Calculated properties

DFT-PBEsol run on MgCdZn2O4 (magnesium cadmium zinc oxide) (P3m1), under biaxial strain of +0.75% in the (0001) plane finished: lattice constant a = 3.341 Å, lattice constant c = 10.73 Å, density = 5.305 g/cm³, mean distance to the nearest neighbour = 1.994 Å, shortest distance from Cd to its first shell of neighbours = 2.144 Å, longest distance from Cd to its first shell of neighbours = 2.221 Å